crystal, space group, system, theory, remark, result
rhombohedral ordered GeS1.5Se0.25Te0.25, R3m, -, DFT (r2SCAN), -, volume per atom 21.2 Å³ per atom
monoclinic Ag7In2Sn, Cm, -, DFT (PBEsol), -, K_0 97 GPa
tetragonal ordered Hf0.5Zr0.5SnS4, I-4m2, "(1 0 0) surface plane, film 12.5 angstroms in thickness", hybrid DFT (HSE06), -, ⟨d_NN⟩ 2.436 Å; film thickness (nucleus to nucleus) 11.67 Å; minimum interatomic distance 2.375 Å
monoclinic ordered Ga0.25Al0.75As0.625Sb0.375, Cm, "neutral As interstitial (As_{i}), supercell size: 48 atoms, reference: pure elements", vdW-DF3-opt1, doubtful: it includes the strain energy of another functional's geometry, formation energy 2.52 eV
tetragonal ZrCr2Al4, I4/mmm, "neutral Cr monovacancy (VCr), supercell size: 28 atoms", DFT (r2SCAN), doubtful, mean radial shift ⟨Δr⟩ of the defect's first neighbours (negative if inward) -0.022 Å; greatest distance moved by any host atom 0.079 Å
tetragonal ordered In0.8Al0.2P, I-4m2, "(1 0 0) surface plane, film 6.1 angstroms in thickness", DFT (PBEsol), -, conduction band minimum below the vacuum level 4.81 eV
monoclinic Co3Pt2Ni4, C2/m, "(1 0 0) surface plane, film 11.4 angstroms in thickness", HISS, doubtful: it includes the strain energy of another functional's geometry, surface energy γ 1.47 J m⁻²
TiSe2 (titanium diselenide), -, "film, in (001) orientation,, thickness ≈ 8 Å, S substituted for the outermost Se", DFT (r2SCAN), -, ionization potential (IP) 5.74 eV
tetragonal BaMg2Ge2, I4/mmm, -, hybrid DFT (HSE06), -, DOS near E_F (about ±0.4 eV) 0.206 states/eV per atom
orthorhombic InSn5, Cmmm, "(0 1 0) surface plane, film 21.6 angstroms in thickness", BEEF-vdW, doubtful, DOS near E_F (about ±0.2 eV) 0.591 states/eV per atom
CdSiPAs, I212121, -, DFT (PBEsol), -, volume per atom 22.3 Å³ per atom
trigonal TiNb3Co8, P3m1, -, r2SCAN+rVV10, doubtful, DOS near E_F (about ±0.4 eV) 1.208 states/eV per atom; DOS spin polarization near E_F -21.08 %; maximum local spin moment 1.784 μB
monoclinic SrLaF5, C2/c, -, hybrid DFT (HSE06), -, calculated E_gap 9.13 eV
orthorhombic Mg2Pd8Zn, Cmmm, -, AM05, -, DOS near E_F (about ±0.4 eV) 0.757 states/eV per atom
tetragonal Nb3Cu, P4/nmm, "neutral Cu monovacancy (VCu), supercell size: 32 atoms", r2SCAN+SOC, -, DOS near E_F (about ±0.4 eV) 0.885 states/eV per atom
PdAsS, P213, "(001) surface, 11.8 Å film", DFT (r2SCAN), -, surface energy γ 0.49 J m⁻²
NiNbP2, P63/mmc, "W substituting for Nb, 1 in 8", DFT (PBEsol), -, DOS near E_F (about ±0.4 eV) 0.378 states/eV per atom
triclinic Sn4Ge3, P1, "neutral Ge monovacancy (VGe) (site 1 of 6), Sn-rich case, periodic cell with 28 atoms", SCAN, doubtful: it includes the strain energy of another functional's geometry, formation energy 1.38 eV
trigonal ordered In0.5Ga0.5F3, P-31c, "neutral interstitial O atom (O_{i}), supercell size: 48 atoms, reference: pure elements", hybrid DFT (HSE06), doubtful: it includes the strain energy of another functional's geometry, formation energy 3.02 eV
orthorhombic NiIn2, Fddd, -, BEEF-vdW, doubtful: it includes the strain energy of another functional's geometry, formation enthalpy -0.09 eV/atom
famatinite-type Cu3AsSe4, -, "Nb on the Cu site (NbCu) (site 2 of 2), 1/15 substitution", PET-OMat-S (machine-learned potential), -, energy of substitution -0.64 eV
MoSn2O6, P42/mnm, "(001) surface, 4.9 Å film", MACE-MPA-0 (machine-learned potential), -, surface energy γ 1.50 J m⁻²
Co2Sb3, R-3c, "(10-11) surface, 7.9 Å film", r2SCAN+rVV10, -, calculated E_gap 0.00 eV
monoclinic ordered Mg0.5Hg0.5Te0.5Se0.5, Pm, -, PET-OMAD-S (machine-learned potential), -, K_0 42 GPa
orthorhombic LuNiAl2, Cmcm, "(0 0 1) surface plane, film 13.5 angstroms in thickness", DFT (PBEsol), -, DOS near E_F (about ±0.2 eV) 0.594 states/eV per atom
BaCaAs2, P-6m2, "Ge substituting for As, 1 in 16", DFT (r2SCAN), -, lattice parameter a 4.776 Å; cell length c 6.431 Å; mean shortest interatomic distance from the doping site 2.483 Å; per-atom volume change ΔV/V_0 0.445 %
Chevrel-phase YMo6Se8, -, "neutral Mo monovacancy (VMo), supercell size: 30 atoms", DFT (PBEsol), -, DOS near E_F (about ±0.4 eV) 0.353 states/eV per atom
cubic Cs2RbAsF6, Fm-3m, -, HISS, -, calculated largest energy gap near the Fermi level 6.372 eV; calculated electronic gap between occupied and empty levels 6.372 eV
rhombohedral ordered Cs0.5K0.5OsF6, R-3m, -, DFT-LDA, -, net magnetization 0.38 μ_B/atom
rhombohedral Zr6RuIn, R-3, "(10-10) surface plane, film 4.7 angstroms in thickness", GAM, -, calculated E_gap 0.00 eV
orthorhombic SrSn2Se3, Pmc2_1, "(0 1 0) surface plane, film 11.0 angstroms in thickness", r2SCAN+SOC, doubtful: it includes the strain energy of another functional's geometry, surface energy γ 0.29 J m⁻²
tetragonal TaMo3Ru10Co2, I4/mmm, -, SevenNet-0 (machine-learned potential), -, formation enthalpy -0.07 eV/atom